- GeMn4S8, (001) slab, thickness t ≈ 14 Å (ordered-cell indices), Te substitution at the outermost S sites: PBEsol+DMFT calculated band gap Eg 0.00 eV
- HfMoSn2Se8 (C2/m), sheet, 2 layers: HSE (remark: not the ground state) calculated band gap Eg 0.00 eV